DFT results

DFT (r2SCAN) run on Sc2Cr4Ga3N3 (space group C2/c, monoclinic) finished: formation energy = -0.84 eV/atom
DFT (r2SCAN) run on Sc3Te (space group Pnma) finished: formation energy = -0.65 eV/atom
DFT (r2SCAN) run on FeRhPdZn (space group F-43m, cubic) finished: formation energy = -0.36 eV/atom
r2SCAN+rVV10 run on C6H16Br4CuN2 (space group P-1, triclinic) finished: formation energy = -0.30 eV/atom
DFT (r2SCAN) run on Y3PtAl3Sn2 (space group P-62m, hexagonal) finished: formation energy = -0.87 eV/atom
DFT (r2SCAN) run on LuZn3P3 (space group P6_3/mmc, hexagonal) finished: formation energy = -0.71 eV/atom
r2SCAN+rVV10 run on BiIrBr6 (space group C2, monoclinic) finished: formation energy = -0.57 eV/atom
r2SCAN+rVV10 run on KBi2Cl8 (space group Cmmm) finished: formation energy = -1.31 eV/atom
DFT (r2SCAN) run on Sr2Cu4ZnGa3 (space group P-4m2, tetragonal) finished: formation energy = -0.27 eV/atom
r2SCAN+rVV10 run on C13H22SSi2 (space group P-1, triclinic) finished: formation energy = -0.05 eV/atom
DFT (r2SCAN) run on Ti5Re24 (space group I-43m) finished: formation energy = -0.26 eV/atom
r2SCAN+rVV10 run on Y8AuTe4Se3 (space group R-3m, rhombohedral) finished: formation energy = -1.69 eV/atom
r2SCAN+U run on BaDyFe4O7 (space group P2_1, monoclinic) finished: formation energy = -2.24 eV/atom
DFT (r2SCAN) run on Bi4NbO8Br (space group Pbcn, orthorhombic) finished: formation energy = -1.75 eV/atom
DFT (r2SCAN) run on KLu(SO4)2 (space group R-3, rhombohedral) finished: formation energy = -2.23 eV/atom
DFT (r2SCAN) run on RbCuC2 (space group P42/mmc) finished: formation energy = 0.23 eV/atom
DFT (r2SCAN) run on Sc2RuSi2 (space group C2/m) finished: formation energy = -0.93 eV/atom
r2SCAN+rVV10 run on RaPb2As2 (space group R-3m, rhombohedral) finished: formation energy = -0.63 eV/atom
DFT (r2SCAN) run on Ac2H2TeS (space group P-3m1, trigonal) finished: formation energy = -1.66 eV/atom
DFT (r2SCAN) run on SrNiPdAs2 (space group I-4m2) finished: formation energy = -0.74 eV/atom
DFT (r2SCAN) run on Ba3Pt2ZrO9 (space group P6_3/mmc, hexagonal) finished: formation energy = -2.38 eV/atom
DFT (r2SCAN) run on Sr2Pt2Au (space group C2/c, monoclinic) finished: formation energy = -0.86 eV/atom
DFT (r2SCAN) run on LiAcNH (space group P4/nmm, tetragonal) finished: formation energy = -0.92 eV/atom
r2SCAN+rVV10 run on KTbTe4 (space group P4/nbm, tetragonal) finished: formation energy = -1.11 eV/atom
DFT (r2SCAN) run on Fe5RuIr6 (space group Immm, orthorhombic) finished: formation energy = -0.12 eV/atom
DFT (r2SCAN) run on La4IrSn3 (space group Pmm2, orthorhombic) finished: formation energy = -0.82 eV/atom
DFT (r2SCAN) run on Li2Ac3OsO9 (space group P-3m1, trigonal) finished: formation energy = -2.61 eV/atom
DFT (r2SCAN) run on Cs3LaF6 (space group C2/m, monoclinic) finished: formation energy = -3.51 eV/atom
r2SCAN+rVV10 run on C30H24N4O2 (space group P1) finished: formation energy = -0.06 eV/atom
DFT (r2SCAN) run on Ca3La3Ge4 (space group Amm2, orthorhombic) finished: formation energy = -0.84 eV/atom
r2SCAN+rVV10 run on Sn3TeSe3 (space group P21/m) finished: formation energy = -0.33 eV/atom
DFT (r2SCAN) run on Rh3PdGa4 (space group Pmmm, orthorhombic) finished: formation energy = -0.66 eV/atom